Calculated properties

According to DD-RSH-CAM, Se_Te in rhombohedral Sb2Te3 [R-3m] (3a site, CN = 6 (Sb), d_avg = 3.17 Å) has a nearest-neighbour distance d_NN of Se (neighbour: Sb), charge 0 of 3.06 angstrom and a Se dopant offset from the lattice site at q = 0 of 0.02 angstrom.